antiperovskite Sc3InB in Pm-3m
functional: r2SCAN
density of states within about 0.2 eV of the Fermi level: 0.881 states/eV per atom

TiNbCN in R3m
functional: PBE
density of states within about 0.2 eV of the Fermi level: 0.337 states/eV per atom
mean Fermi velocity: 6.472 10⁵ m/s

Li2FeTe2 in P-4m2, +1% biaxial strain in the (001) plane, other dimensions held
functional: PBEsol
remark: not the ground state
density of states within about 0.2 eV of the Fermi level: 0.885 states/eV per atom
spin polarisation near the Fermi level: -88.63 %
largest spin moment on one atom: 3.246 μB
energy relative to the unstrained cell: 0.746 meV/atom
mean in-plane stress, positive in tension: 0.580 GPa

TaNbMo in P3m1, #156, on the lattice of TaWMo
functional: optB88-vdW
density of states within about 0.2 eV of the Fermi level: 0.858 states/eV per atom
mean Fermi velocity: 5.200 10⁵ m/s

HfNbCN in P3m1, #156
functional: WC
density of states within about 0.2 eV of the Fermi level: 0.178 states/eV per atom
mean Fermi velocity: 4.654 10⁵ m/s

Ti₂SiGe in Pmmm, #47
functional: SCAN
density of states within about 0.2 eV of the Fermi level: 0.536 states/eV per atom

TiIn in P4/mmm, #123, +0.75% uniaxial strain along [100]
functional: PBE
density of states within about 0.2 eV of the Fermi level: 0.836 states/eV per atom
mean Fermi velocity: 3.587 10⁵ m/s
energy relative to the unstrained cell: 0.463 meV/atom
uniaxial stress, positive in tension: 1.010 GPa

TaNbCo₆ in P6̄m2, #187
functional: PBE
density of states within about 0.2 eV of the Fermi level: 0.913 states/eV per atom

PbHg₂SnO₅ in P3m1, #156
functional: revPBE+D3(BJ)
density of states within about 0.2 eV of the Fermi level: 0.199 states/eV per atom

Ni₄GeSi₃ in Amm2, #38, +1.5% biaxial strain in the (001) plane
functional: LDA
density of states within about 0.2 eV of the Fermi level: 0.280 states/eV per atom
energy relative to the unstrained cell: 4.981 meV/atom
mean in-plane stress, positive in tension: 4.671 GPa

MoReTe₄ in P6̄m2, #187, at 3 GPa
functional: vdW-DF-C09
density of states within about 0.2 eV of the Fermi level: 0.582 states/eV per atom

CoNi₂Pd₂ in R3m, #160
functional: vdW-DF
density of states within about 0.2 eV of the Fermi level: 1.317 states/eV per atom
spin polarisation near the Fermi level: -73.63 %
largest spin moment on one atom: 1.775 μB

A15 Zr₃Au, +1% biaxial strain in the (110) plane
functional: r2SCAN
density of states within about 0.2 eV of the Fermi level: 0.957 states/eV per atom

Hf₅C₂N₃ in R3̄m, #166, -1.5% biaxial strain in the (0001) plane
functional: LDA
density of states within about 0.2 eV of the Fermi level: 0.223 states/eV per atom

LaIrGe in I4₁md, #109
functional: r2SCAN
density of states within about 0.2 eV of the Fermi level: 0.441 states/eV per atom
shear modulus (Hill average): 27.69 GPa
Young's modulus (Hill average): 76.88 GPa
elastic constant C11: 161.4 GPa
elastic constant C12: 65.57 GPa
elastic constant C13: 101.6 GPa

RhCo₃Pt in R3m, #160
functional: LDA
density of states within about 0.2 eV of the Fermi level: 1.355 states/eV per atom
spin polarisation near the Fermi level: -26.31 %
largest spin moment on one atom: 1.676 μB